## MnFeAl2 (112) surface (#139), terminated by MnFeAl2 over MnFeAl2
r²SCAN results
work function: 4.6 eV